DFT results

- the reaction HCOO* → CO2* + H* on Ru(10-11): RPBE//rev-vdW-DF2 forward barrier Ea,fwd, referenced to the adsorbed reactant 0.86 eV
- gas-phase reaction cyclo[C(CH3)CH2CH2CH2CH] → cyclo[C(CH3)CHCH2CHCH] + H2: transition-state theory on ωB97M(2)//PBE0-D3(BJ) with Lindemann falloff (remark: the same calculation in ωB97M-V missed its lab check on main-group rates) log10(k/s⁻¹) at 300 °C and 100 Pa N2 -10.1
- α-quartz SiO2(0001) with 9.7 F per nm², etch step (*O)2SiF2 + HCl(g) → (*O)SiClF2 + *OH (HCl breaking the Si-O back bond), 1.44 nm² cell: r2SCAN+rVV10 Si-Cl distance at the transition state (a bond that the reaction forms) 2.34 Å, O-H distance at the transition state (a bond that the reaction forms) 1.09 Å, chlorine–hydrogen separation in the transition state for the bond that breaks 1.71 Å, silicon–oxygen separation in the transition state for the bond that breaks 1.77 Å
- gaseous PbF3, name: lead trifluoride: CCSD(T)//ωB97X-D3(BJ) (remark: not checked against measurements) first vertical ionization energy 11.60 eV, first adiabatic ionization energy 10.75 eV, vertical electron affinity EA_v 4.62 eV, adiabatic electron affinity EA_ad 5.15 eV, anion VDE 5.59 eV
- TiN(100), N/Ti-terminated: CH* → C* + H*: r2SCAN+rVV10//rev-vdW-DF2 (remark: not checked against measurements) ΔrE for separately adsorbed species 0.93 eV
- dissociation of adsorbed MoF5 into adsorbed MoF4 and F on Mo(111): r2SCAN+rVV10//rev-vdW-DF2 (remark: the same calculation in rev-vdW-DF2 missed its lab check; it probably has a faster way to split; no saddle, as the path falls straight to the products; a reactant or product has no intact minimum; further bonds break past the saddle) energy barrier of the proposed pathway from the adsorbed reactant 0.13 eV, Ea,app along the proposed path (gas-phase reactant as reference) -5.49 eV
- gas-phase dissociation ZnCl(NEt2)⁺ → ZnCl + NEt2⁺ (rearranged): ωB97M-V//ωB97X-D3(BJ) (remark: not checked against measurements) ΔE of dissociation at 0 K 0.37 eV
- indium gallium zinc oxide InGaZnO4 (P2/m, No. 10), substitutional Tc on the Ga site, with its cations ordered, net spin 1 μB at charge +3 and 2 μB at charge +2: HISS (remark: such values missed their lab check) relaxation energy in charge state +3, from the equilibrium geometry of charge state +2 1.04 eV, Huang–Rhys factor for lattice relaxation after the charge-state change +2 → +3, evaluated in charge state +3 26, effective mode energy in charge state +3, one-dimensional +3/+2 configuration coordinate 35 meV, relaxation energy in charge state +2, from the equilibrium geometry of charge state +3 1.12 eV, Huang–Rhys factor for lattice relaxation after the charge-state change +3 → +2, evaluated in charge state +2 28, effective mode energy in charge state +2, one-dimensional +3/+2 configuration coordinate 36 meV